{"compound": "NbNi3", "system": "slab cut parallel to the (0001) plane, about 13 Å thick, with vanadium in place of the outermost niobium", "method": "PBEsol", "net magnetization [Bohr magnetons per atom]": 0.07}